Computed values

[AM05] Ti3CN2 (P-3m1, trigonal): average DOS within approximately ±0.4 eV of the Fermi level = 0.364 states/eV per atom
[GGA-PBEsol] MgZn (Amm2, orthorhombic): average DOS within approximately ±0.4 eV of the Fermi level = 0.307 states/eV per atom
[revPBE] LaFe4P12 (Im-3, cubic) (remark: doubtful): average DOS within approximately ±0.4 eV of the Fermi level = 0.320 states/eV per atom
[WC] Sr2Co2O5 (P4/mmm), N substituting for O (site 2 of 2), 20% N (remark: doubtful): average DOS within approximately ±0.4 eV of the Fermi level = 0.609 states/eV per atom, DOS spin polarization near E_F = -56.13 %
[rev-vdW-DF2] Hf4CN3 (Cmmm, orthorhombic), Zr-for-Hf substitution (next to 2 C and 4 N), with 12.5% zirconium: average DOS within approximately ±0.4 eV of the Fermi level = 0.256 states/eV per atom
[GGA-PBEsol] Hf5Ga3 (P63/mcm, hexagonal), neutral Hf-site vacancy (15-fold site), supercell size: 32 atoms (remark: doubtful: the average over energy may be far from the value at the Fermi level itself, and can even change the other way): average DOS within approximately ±0.4 eV of the Fermi level = 0.777 states/eV per atom
[rev-vdW-DF2] AuGaAl (I-4m2, tetragonal), neutral Au on the Ga site, biaxially strained by +4.5% in the (001) plane, cell of 24 atoms: average DOS within approximately ±0.4 eV of the Fermi level = 0.323 states/eV per atom
[DFT-LDA] HfB2 (Cmmm, orthorhombic): average DOS within approximately ±0.4 eV of the Fermi level = 0.092 states/eV per atom
[GGA-PBE] rutile-type RuO2, neutral O-site vacancy, supercell size: 24 atoms: average DOS within approximately ±0.4 eV of the Fermi level = 0.688 states/eV per atom
[GGA-PBE] TiMo2WFe8 (P3m1, trigonal): average DOS within approximately ±0.4 eV of the Fermi level = 1.383 states/eV per atom
[MS2] HfTiSi2 (Pmc21, orthorhombic), Zr-for-Ti substitution, with 25% zirconium: average DOS within approximately ±0.4 eV of the Fermi level = 0.326 states/eV per atom
[SCAN] Ta2AsP (Imm2), neutral P-on-As antisite, 36-atom cell: average DOS within approximately ±0.4 eV of the Fermi level = 0.173 states/eV per atom
[r²SCAN] TiTaAl4 (Amm2, orthorhombic): average DOS within approximately ±0.4 eV of the Fermi level = 0.391 states/eV per atom
[GGA-PBEsol] face-centered cubic Au (remark: doubtful: the k-mesh, or the interpolation on it, may be too coarse): average DOS within approximately ±0.4 eV of the Fermi level = 0.347 states/eV per atom
[GGA-PBE] Sr2AsH (P4/mmm, tetragonal): average DOS within approximately ±0.4 eV of the Fermi level = 0.060 states/eV per atom
[DFT-LDA] orthorhombic PdS2: average DOS within approximately ±0.4 eV of the Fermi level = 0.169 states/eV per atom
[GFN1-xTB (tight binding)] CSi5 (P-6m2, hexagonal): average DOS within approximately ±0.4 eV of the Fermi level = 0.139 states/eV per atom
[r²SCAN] beta-BaZn2As2 (I4/mmm): average DOS within approximately ±0.4 eV of the Fermi level = 0.036 states/eV per atom
[GGA-PBE] fcc Ag, Hg substitutional, 1/27 substitution (remark: doubtful): average DOS within approximately ±0.4 eV of the Fermi level = 0.313 states/eV per atom
[GGA-PBE] La7RuPdTe2 (Cm, monoclinic), Cl-for-Te substitution (7-fold site), with 25% chlorine: average DOS within approximately ±0.4 eV of the Fermi level = 1.008 states/eV per atom
[GGA-PBE] NbIrGe (Pnma, orthorhombic): average DOS within approximately ±0.4 eV of the Fermi level = 0.488 states/eV per atom
[GGA-PBE] ullmannite (NiSbS): average DOS within approximately ±0.4 eV of the Fermi level = 0.436 states/eV per atom
[revPBE] Hf3ZnCo2Ga3 (P-6, hexagonal): average DOS within approximately ±0.4 eV of the Fermi level = 0.437 states/eV per atom
[MS2] Ti2HfCN2 (P3m1), P substituting for N (next to 3 Hf and 3 Ti), 12.5% P: average DOS within approximately ±0.4 eV of the Fermi level = 0.331 states/eV per atom